DFT results

Compound, Symmetry, System, Method, Remark, VBM depth below vacuum [eV], measured
lithium bismuthide (10-11) surface, "P6_3/mmc, No. 194", 11.2 Å film, HSE06, -, 3.64, Li3Bi (Fm-3m): ionisation energy = 3.6 eV (photoemissive threshold)
Sc3InAlN5 (010) surface, "Imm2, No. 44", 6.7 Å film, r2SCAN, -, 4.08, -
MgZnSe2 (11-20) surface, "P3m1, No. 156", 8.3 Å film, PW91, -, 6.14, -
In2Ga4Se3S3, Cm, "sheet, 1 layer", PBE+D3(BJ), doubtful, 6.11, -